[RPBE ΔSCF on r2SCAN+rVV10 geometries] Ir(111)-(2×2)-O (θ = 1/4, fcc sites), surface Ir atom (bonded to O and 9 Ir, and to Si of the adsorbate; 1.2 Å below the adsorbate-free surface's top heavy atom) beside intact adsorbed SiBr4, adsorbed at a surface density of 0.98 × 10¹⁴ per cm² (remark: its lab check passed, but had no case like this; at best metastable, as a reacted form is lower): Ir 4f7/2 binding energy (referenced to the Fermi level, calibrated to one measured line) = 60.61 eV, Ir 4f7/2 binding energy shift relative to the substrate peak = -0.20 eV